compound, symmetry, system, method, remark, result
Ge4Si2Ti3, "C222, orthorhombic", -, DFT (PBEsol), -, "density of states N(E) averaged over approximately EF ± 0.2 eV 0.440 states/eV per atom; arithmetic mean of the Voigt and Reuss shear moduli 107.3 GPa; Young's modulus E in the Hill approximation 255.0 GPa; Voigt-Reuss-Hill Poisson ratio ν_VRH 0.189; speed of sound (longitudinal, polycrystalline) 6.788 km s⁻¹; S-wave velocity of the polycrystalline material 4.206 km s⁻¹"
Ti2Ru3Al, P4/mmm, "+3.6% biaxial strain in the (001) plane, other dimensions held", AM05, doubtful, density of states N(E) averaged over approximately EF ± 0.2 eV 0.510 states/eV per atom
YScSb2, R-3m, -, SCAN+rVV10, -, density of states N(E) averaged over approximately EF ± 0.2 eV 0.145 states/eV per atom
Ag2ZrP2 (silver zirconium phosphide), "P-3m1, trigonal", -, DFT-LDA, -, density of states N(E) averaged over approximately EF ± 0.2 eV 0.126 states/eV per atom
Zn-Al compound Zn3Al, "C2/m, monoclinic", -, HISS, -, density of states N(E) averaged over approximately EF ± 0.2 eV 0.244 states/eV per atom; ⟨vF⟩ 15.14 10⁵ m/s
Ag-Al compound Ag3Al, "P63/mmc, hexagonal", -, r2SCAN meta-GGA, -, density of states N(E) averaged over approximately EF ± 0.2 eV 0.286 states/eV per atom
Zr2N, I41/amd, +3% biaxial strain in the (001) plane, mBEEF, -, density of states N(E) averaged over approximately EF ± 0.2 eV 0.497 states/eV per atom; strain energy 28.61 meV/atom; average in-plane stress (tensile positive) 8.852 GPa
Ni-Cu-Pt compound NiCu2Pt, "P4/mmm, tetragonal", -, DFT-LDA, -, density of states N(E) averaged over approximately EF ± 0.2 eV 1.306 states/eV per atom; ⟨vF⟩ 2.638 10⁵ m/s
α-ThSi2-type Ge2La, -, +0.5% uniaxial strain along [001], DFT-LDA, -, density of states N(E) averaged over approximately EF ± 0.2 eV 0.395 states/eV per atom
Sc2Ni4BCSi2, Amm2, -, AM05, -, density of states N(E) averaged over approximately EF ± 0.2 eV 0.679 states/eV per atom
Al3Bi4Ga2P, "R3m, rhombohedral", on the lattice of Ga2Al3PSb4, DFT (PBEsol), -, density of states N(E) averaged over approximately EF ± 0.2 eV 0.086 states/eV per atom
S2Te2WZr, "P3m1, trigonal", -, r2SCAN+rVV10, -, density of states N(E) averaged over approximately EF ± 0.2 eV 0.298 states/eV per atom
AlTe, F-43m, -, rev-vdW-DF2, -, density of states N(E) averaged over approximately EF ± 0.2 eV 1.101 states/eV per atom; ⟨vF⟩ 4.253 10⁵ m/s; total energy with respect to the R3m structure 462.8 meV/atom
Ni-Al compound NiAl5, "C2/m, monoclinic", -, HSE06 hybrid DFT, -, density of states N(E) averaged over approximately EF ± 0.2 eV 0.317 states/eV per atom
Sr3Ga2SnSi (strontium gallium tin silicide), "Imm2, orthorhombic", +0.75% shear strain between [001] and [100], r2SCAN+rVV10+SOC, -, density of states N(E) averaged over approximately EF ± 0.2 eV 0.277 states/eV per atom; strain energy 0.158 meV/atom; stress in shear 0.235 GPa
CuS (copper sulfide), "F-43m, cubic", -, rev-vdW-DF2, -, density of states N(E) averaged over approximately EF ± 0.2 eV 0.833 states/eV per atom; ⟨vF⟩ 4.866 10⁵ m/s